CaCoO3 (space group Imma) / r2SCAN meta-GGA / volume: 10.3 Å³ per atom
YTa2O5N (space group Pc) / HSEsol / volume: 12.0 Å³ per atom
TbRe2 (space group P63/mmc) / r2SCAN meta-GGA / volume: 18.6 Å³ per atom
BeAu2SiS4 (space group I222) / r2SCAN meta-GGA / volume: 20.9 Å³ per atom